First-principles data

| Compound | Symmetry | Case | Functional | Remark | Result | experiment |
|---|---|---|---|---|---|---|
| LuGe2TaO8 | I-4, #82 | neutral V(Ge) center (site 2 of 2), 24-atom cell | LAK | - | net spin magnetic moment per cell 4 Bohr magnetons; maximum site-projected spin moment 0.714 Bohr magnetons | - |
| zinc-blende MgSe | - | Rh(Mg) center, 6.25% Rh | DFT (r2SCAN) | - | calculated largest energy gap near the Fermi level 1.382 eV; calculated E_gap (HOMO-LUMO) 1.382 eV | undoped MgSe (zinc blende, F-43m): band gap 4.05 eV (300 K) |
| MnCoPtAl | F-43m, #216 | (110) slab, 6.3 Å film | DFT (PBEsol) | doubtful | spin polarization P close to the Fermi level -13.19 % | - |
| PtGaAl4 | I41/amd, #141 | (110) slab, 4.2 Å film | hybrid DFT (HSE06) | doubtful: it includes the strain energy of another functional's geometry | surface energy per unit area 1.26 J/m^2 | - |
| post-perovskite MgGeO3 | Cmcm | Ir substituting for Mg, 1 in 6 | LAK | - | net spin magnetic moment per cell 1 Bohr magnetons; maximum site-projected spin moment 0.763 Bohr magnetons | - |
| Al3BNP3 | Cm, #8 | - | DFT (r2SCAN) | - | a-axis length 11.69 angstrom; b lattice parameter 3.507 angstrom; c 6.177 angstrom; β (conventional cell) 99.01 deg | - |
| AgSbSe | Pnma | - | DFT (PBEsol) | - | softest optical mode frequency at q = 0 (negative if unstable) 16.54 cm-1 | - |
| Co5Ni3Si4 | Pm, #6 | neutral V(Ni) center (site 2 of 3), 24-atom cell | r²SCAN+rVV10 | - | DOS within ~0.4 eV of E_F 0.772 states/eV per atom | - |
| HfTiSi4 | F222, #22 | (110) slab, 6.3 Å film | PET-OMAD-S (machine-learned potential) | - | surface energy per unit area 2.25 J/m^2 | - |
| Ti6C5 | C2/m | - | PET-OMat-S (machine-learned potential) | - | softest optical mode frequency at q = 0 (negative if unstable) 259.9 cm-1 | - |
| ZrCo4P2 | P42/mnm, #136 | (001) slab, 8.7 Å film | DFT (r2SCAN) | - | net magnetic moment μ 0.77 μ_B/atom | - |
| hexagonal BaTiO3 | - | - | hybrid DFT (HSE06) | - | calculated largest energy gap near the Fermi level 3.305 eV; calculated E_gap (HOMO-LUMO) 3.305 eV | BaTiO3 (P4mm): band gap 3.3 eV (n-type) |
| Nb3W2Mo4 | P-3m1, #164 | (10-10) slab, 3.9 Å film | PET-MAD-S 1.6 (machine-learned potential) | - | surface energy per unit area 3.09 J/m^2 | - |
| Ta4Nb3VC8 | P2/m, #10 | neutral C(i) center, 32-atom cell | hybrid DFT (HSE06) | - | DOS within ~0.4 eV of E_F 0.281 states/eV per atom | - |
| As4S3Te3 | Cm, #8 | two-dimensional crystal, 1 layer | DFT (LDA) | - | hole effective mass (harmonic mean over directions) 0.307 m₀ | - |
| zinc-blende BP | - | - | LAK | - | median photon energy hν for optical transitions 6.690 eV | - |